Simulation summary

tetragonal TaP(001)/trirutile Bi₂MgO₆(110) by r2SCAN+rVV10 => shortest distance across the interface 1.97 Å, interface dipole Δ -2.08 eV
rhombohedral BaSnF₆(011̄2)/cubic AlSb(110) by r2SCAN+rVV10 => W_sep 0.443 J/m², shortest distance across the interface 1.80 Å, interface dipole Δ 0.0973 eV
tetragonal CaMoO₄(001)/cubic C(100), fit 2 by r2SCAN+rVV10 => shortest distance across the interface 1.38 Å
Pa-3 ZnSe2(100) on Fd-3m Si(100) by r2SCAN+rVV10 => shortest distance across the interface 2.25 Å, interface dipole Δ -0.243 eV
R-3m CaCN2(01-12) on F-43m ZnS(110) by r2SCAN+rVV10 with HSE06 band edges => valence band discontinuity ΔE_v (positive if higher in CaCN₂) -0.804 eV, conduction band discontinuity ΔE_c (positive if higher in CaCN₂) 0.647 eV
cubic Co₂MnSi(110)/cubic Ba₂MgWO₆(110) interface by r2SCAN+rVV10 with HSE06 band edges (remark: this method failed a lab check: a barrier's change between two metals on one substrate) => Schottky barrier to the conduction band 0.233 eV, Schottky barrier to the valence band 4.06 eV
TiN(110) contact to Sb₂Te₃ monolayer by r2SCAN+rVV10 (remark: the sheet didn't stay whole) => work per unit area to rigidly separate the interface 1.45 J/m², equilibrium interlayer distance d_eq 2.53 Å, contact work function 3.07 eV, vacuum level with the sheet relative to that without it 1.14 eV
Sn₂Mg₅Ba (space group Immm, orthorhombic) by DFT (r2SCAN) => average volume per atom 27.3 Å³/atom